Computed values

- B2 nickel monoaluminide (Pm-3m, cubic), lead-on-aluminum substitution (PbAl), 1 out of 16: GGA-PBE density of states within about 0.4 eV of the Fermi level 0.436 states/eV per atom
- diplatinum silicide (P31m, trigonal), antimony-on-silicon substitution (SbSi) (9-fold site), 1 out of 9: GGA-PBEsol density of states within about 0.4 eV of the Fermi level 0.153 states/eV per atom
- TiSiGe (P2/c, monoclinic), neutral titanium-on-silicon antisite defect (TiSi), 24-atom host supercell: r²SCAN density of states within about 0.4 eV of the Fermi level 0.440 states/eV per atom
- ordered Zr0.5Ti0.5N (P4/mmm, tetragonal): GGA-PBE density of states within about 0.4 eV of the Fermi level 0.429 states/eV per atom
- Fe5Co2PtNi2 (P4mm, tetragonal), gold-on-iron substitution (AuFe) (next to 4 Co, 4 Fe and 4 Ni), 5% Au-doped: GGA-PBEsol density of states within about 0.4 eV of the Fermi level 0.923 states/eV per atom, spin polarisation near the Fermi level -50.15 %, net spin moment of the cell 70.53 μB, largest spin moment on one atom 2.756 μB
- Hf3NbN4 (Pm-3m, cubic): GGA-PBE density of states within about 0.4 eV of the Fermi level 0.400 states/eV per atom
- ZrMo2 (I4_1/amd, tetragonal), scandium-on-zirconium substitution (ScZr), 25% Sc doping, -0.8% biaxial strain in the (001) plane: r²SCAN density of states within about 0.4 eV of the Fermi level 0.658 states/eV per atom
- Ga4AlB3N4As4 (P3m1, trigonal): GGA-PBE density of states within about 0.4 eV of the Fermi level 0.064 states/eV per atom
- Ge2C3Si3 (P3m1): GFN1-xTB (tight binding) density of states within about 0.4 eV of the Fermi level 0.160 states/eV per atom
- TaWS4 (Cm, monoclinic), neutral native tantalum interstitial (Ta_{i}), 36-atom host supercell: optB88-vdW density of states within about 0.4 eV of the Fermi level 0.132 states/eV per atom
- ZrWC2 (R-3m, rhombohedral): DFT-LDA density of states within about 0.4 eV of the Fermi level 0.295 states/eV per atom
- TaNbN (P3m1, trigonal), neutral niobium-on-tantalum antisite defect (NbTa), 27-atom host supercell: GGA-PBE density of states within about 0.4 eV of the Fermi level 0.432 states/eV per atom